DFT results

Compound	Symmetry	System	Theory	Remark	Result
Al1 Os1	Pm-3m	site-exchange disorder, chemical long-range order 0.75 on a scale from 0 for random to 1 for ordered	GGA-PBEsol	-	shortest Al–Al distance 2.53 Å; shortest Al–Os distance 2.46 Å; shortest Os–Os distance 2.49 Å
Ti	P63/mmc	randomly placed Al atoms on Ti sites, 3.1 per 100 lattice sites	GGA-PBEsol	-	shortest Al–Al distance 2.79 Å; shortest Al–Ti distance 2.79 Å; shortest Ti–Ti distance 2.78 Å
C1 Ta1	Fm-3m	aluminum atoms randomly occupying tantalum lattice sites, 6% of Ta sites, equivalent to 2.9 per 100 total lattice sites	GGA-PBEsol	-	shortest Al–Al distance 3.05 Å; shortest Al–Ta distance 3.08 Å; shortest Al–C distance 2.14 Å; shortest Ta–Ta distance 3.10 Å; shortest Ta–C distance 2.19 Å; shortest C–C distance 3.03 Å
CoAl	Pm-3m	randomly placed Co atoms on Al sites, 6.1 per 100 lattice sites, or 12% of the Al sites, begun with parallel moments	GGA-PBEsol	-	shortest Al–Al distance 2.79 Å; shortest Al–Co distance 2.38 Å; shortest Co–Co distance 2.36 Å
Al3 Ni2	P-3m1	nickel atoms randomly occupying aluminum lattice sites, 20% of Al sites, equivalent to 12.0 per 100 total lattice sites	GGA-PBEsol	-	shortest Al–Al distance 2.64 Å; shortest Al–Ni distance 2.30 Å; shortest Ni–Ni distance 2.32 Å
Ru	P63/mmc	aluminum atoms randomly occupying ruthenium lattice sites, defect-to-lattice-site ratio 12.0:100	GGA-PBEsol	-	shortest Al–Al distance 2.67 Å; shortest Al–Ru distance 2.59 Å; shortest Ru–Ru distance 2.54 Å
Al1 Ru1	Pm-3m	site-exchange disorder, chemical long-range order 0.00 on a scale from 0 for random to 1 for ordered	GGA-PBEsol	a cell changed shape, which a film might not allow	shortest Al–Al distance 2.47 Å; shortest Al–Ru distance 2.38 Å; shortest Ru–Ru distance 2.48 Å
Al1 Sc1	Pm-3m	random distribution of aluminum vacancies, 12% of Al sites, equivalent to 6.1 per 100 total lattice sites	GGA-PBEsol	-	shortest Al–Al distance 2.87 Å; shortest Al–Sc distance 2.79 Å; shortest Sc–Sc distance 3.07 Å
amorphous PdAl (a-PdAl)	-	rapidly cooled from the liquid state	GGA-PBEsol	a learned potential made the glass	shortest Al–Al distance 2.60 Å; shortest Al–Pd distance 2.38 Å; shortest Pd–Pd distance 2.62 Å